rhombohedral perovskite lanthanum aluminate, Ag hopping between interstitial positions, path: the lowest for long-range travel, charge +1 | DFT (r2SCAN) (remark: rough, as the host's stress is far from linear; a rival form or path lies close; it may have changed its form; not checked against measurements) | E_m under [100] uniaxial stress at +1% strain (most favourable orientation) 1.275 eV